First-principles data

A C atom (bonded to H and 2 C; one of 5 alike) of intact adsorbed benzaldehyde on OH-terminated m-HfO2(-111) (terminal OH: 2.3 nm⁻², bridging OH: 2.3 nm⁻²) (adsorbate coverage of 0.76 per nm²) was studied in r²SCAN ΔSCF on r²SCAN+rVV10 geometries (remark: not checked against measurements), where its core-level C 1s binding-energy shift (relative to C bonded to H and 2 C in gaseous benzaldehyde, a mean over 5 such atoms) equals -0.07 eV, its initial-state part of the C 1s shift (relative to C bonded to H and 2 C in gaseous benzaldehyde, a mean over 5 such atoms) equals 0.92 eV and its final-state (screening) part of the C 1s shift (relative to C bonded to H and 2 C in gaseous benzaldehyde, a mean over 5 such atoms) equals -0.99 eV.
A C atom (in C2H6In; bonded to 3 H and In; one of 2 alike) of the adsorbed product of the step O-H* + InMe3 → O-InMe2* + CH4 on hydroxylated α-quartz SiO2(0001) (9.7 geminal OH/nm²) (adsorbate coverage of 0.70 per nm²) was studied in r²SCAN ΔSCF on r²SCAN+rVV10 geometries (remark: not checked against measurements; the product may have lower forms), where its ΔE_B(C 1s) relative to gas-phase TMIn (C bound to 3 H and In) equals 0.06 eV, its initial-state effect on the C 1s CLBE shift, referenced to C bonded to 3 H and In in InMe3 vapor equals 0.76 eV and its final-state contribution to the C 1s core-level shift vs. C bonded to 3 H and In in gas-phase InMe3 equals -0.70 eV.